Calculated properties

HSE06 predicts that TiCoNiAl (F-43m) has a density of states within about 0.4 eV of the Fermi energy of 0.164 states/eV per atom and a spin polarization near E_F of 99.74 %.

HSE06 predicts that Ba4Ir4Ga2SiGe (I4mm) (on the lattice of Ca4Ir4Ga2SiGe) has a density of states within about 0.4 eV of the Fermi energy of 0.440 states/eV per atom.

BEEF-vdW gives YScAlIn3Te6 (C2) (C2 order with 40% unlike pairs) a density of states within about 0.4 eV of the Fermi energy of 0.210 states/eV per atom.

LDA gives AgAu5In4Sb4 (P-1) a density of states within about 0.4 eV of the Fermi energy of 0.379 states/eV per atom.

SOGGA predicts that Mn4CoPd15 (P4/mmm) (on the lattice of Mn4CoNi15) has a density of states within about 0.4 eV of the Fermi energy of 0.967 states/eV per atom, a spin polarization near E_F of 18.65 % and a largest local magnetic moment (spin contribution) of 3.104 Bohr magnetons.

N12 predicts that Fe2PdNi5 (Pbam) (-1% biaxial strain in the (001) plane) has a density of states within about 0.4 eV of the Fermi energy of 0.989 states/eV per atom, a spin polarization near E_F of -66.81 % and a largest local magnetic moment (spin contribution) of 2.798 Bohr magnetons.

v2-sregTM gives AgCr4MnSe8 (F-43m) (-1.6% biaxial strain in the (001) plane) a density of states within about 0.4 eV of the Fermi energy of 0.246 states/eV per atom, a spin polarization near E_F of 86.49 % and a largest local magnetic moment (spin contribution) of 4.075 Bohr magnetons.

MVS gives Co6PdGe4 (P3m1) a density of states within about 0.4 eV of the Fermi energy of 0.997 states/eV per atom, a spin polarization near E_F of -63.09 % and a largest local magnetic moment (spin contribution) of 1.899 Bohr magnetons.

r2SCAN gives W2MoSiC4 (P3m1) (P3m1 order with 40% unlike pairs) a density of states within about 0.4 eV of the Fermi energy of 0.537 states/eV per atom and a configurational energy relative to the ordered P3m1 structure containing 20% unlike pairs of 2.342 meV per atom.

LDA gives Sc2Co3Si (P63/mmc) a density of states within about 0.4 eV of the Fermi energy of 0.951 states/eV per atom.

HSE03+SOC predicts that Mg4Hg2STe5 (P3m1) has a density of states within about 0.4 eV of the Fermi energy of 0.213 states/eV per atom.

rMS-RPBEl predicts that GeSi3C3Sn (P3m1) (-3% uniaxial strain along [0001]) has a density of states within about 0.4 eV of the Fermi energy of 0.107 states/eV per atom and a uniaxial stress (tension positive) of -9.938 GPa.

vdW-DF-cx predicts that Sr2W3O8 (C2/m) (-1.2% biaxial strain in the (010) plane) has a density of states within about 0.4 eV of the Fermi energy of 0.135 states/eV per atom.

TM predicts that MnSi6 (Cmcm) (on the lattice of MnAl6) has a density of states within about 0.4 eV of the Fermi energy of 0.547 states/eV per atom, a spin polarization near E_F of 3.00 % and a largest local magnetic moment (spin contribution) of 1.949 Bohr magnetons.

r2SCAN predicts that Nb4CoP (P4/mcc) has a density of states within about 0.4 eV of the Fermi energy of 0.810 states/eV per atom.

BEEF-vdW gives Ta2Sn3Te10 (P-3m1) (+3% biaxial strain in the (0001) plane, other dimensions held) a density of states within about 0.4 eV of the Fermi energy of 0.592 states/eV per atom.

AM05 gives CrMnPt4Al2 (P4mm) a density of states within about 0.4 eV of the Fermi energy of 0.523 states/eV per atom and a largest local magnetic moment (spin contribution) of 3.557 Bohr magnetons.

r2SCAN gives AlWMo2Co12 (P-6m2) (remark: doubtful: a missing or small moment may come from starting with too little spin, or none) a density of states within about 0.4 eV of the Fermi energy of 0.942 states/eV per atom.

PBEsol gives Pd8Sn3 (C2/m) (remark: doubtful: the average over energy may be far from the value at the Fermi level itself, and can even change the other way) a density of states within about 0.4 eV of the Fermi energy of 0.431 states/eV per atom.

vdW-DF3-opt2 predicts that bilayer nickelate La3Ni2O6 has a density of states within about 0.4 eV of the Fermi energy of 0.422 states/eV per atom.

LAK gives Pt4Au2Se3S3 (P3m1) a density of states within about 0.4 eV of the Fermi energy of 0.260 states/eV per atom.

TPSS predicts that TiAl2 (I41/amd) (+3% biaxial strain in the (001) plane) has a density of states within about 0.4 eV of the Fermi energy of 0.473 states/eV per atom.

rev-vdW-DF2 gives As10Te3 (R-3m) (at 3 GPa) a density of states within about 0.4 eV of the Fermi energy of 0.219 states/eV per atom.

rev-vdW-DF2 gives HfPdFeGa (I-4m2) a density of states within about 0.4 eV of the Fermi energy of 0.563 states/eV per atom and a largest local magnetic moment (spin contribution) of 1.260 Bohr magnetons.